Sr7Ca3 (C2/m) | HSE | density of states within about 0.4 eV of the Fermi energy 0.981 states/eV per atom | GH 6.18 GPa | VRH-averaged elastic modulus E 15.97 GPa | Poisson's ratio (Voigt–Reuss–Hill average) 0.291
intermetallic Sr2PdSn3 (Fmmm, orthorhombic), Eu incorporated on the Sr sublattice (next to 2 Pd and 10 Sn), with 12.5% europium | HSE | density of states within about 0.4 eV of the Fermi energy 0.374 states/eV per atom | DOS spin polarization near EF -0.55 % | total spin magnetic moment of the cell 7.108 μB | largest atomic spin magnetic moment 7.018 μB